Calculated properties

We ran r2SCAN with half a core hole on an O atom (neighbours Ga at 1.85 Å (which has 4 O), Zn at 1.99 Å (4 O), Zn at 2.00 Å (4 O), In at 2.44 Å (5 O); 1.94 Å from the defect) at an O vacancy (charge +2; the missing O was bonded to 1 In and 2 Zn; nearest metals Zn at 2.0 Å, In at 2.2 Å, Zn at 2.4 Å, Ga at 2.7 Å and Ga at 2.7 Å) in amorphous form of InGaZnO4 (1 eV smearing, energy calibration from the experimental ZnO peak position) (remark: such values missed their lab check; a learned potential made the glass) and found that its O K-edge absorption onset at a cross section of 0.25 Mb is 532.07 eV, its intensity-weighted mean energy of the O K-edge absorption (528–548 eV) is 538.68 eV, its O K-edge XANES peak energy (peak 1 of 3) is 534.7 eV, its photon energy of O K-edge absorption peak 2 of 3 is 536.3 eV and its energy position of peak 3 of 3 in the O K-edge absorption spectrum is 540.8 eV.